Simulation summary

* B20 chromium monosilicide: LDA DOS within ~0.4 eV of EF 0.979 states/eV per atom
* Ta2WMoP4 in #8: r²SCAN lattice parameter a 8.638 angstrom, b lattice parameter 3.276 angstrom, cell length c 8.620 angstrom, lattice parameter β (conventional cell) 97.44 degrees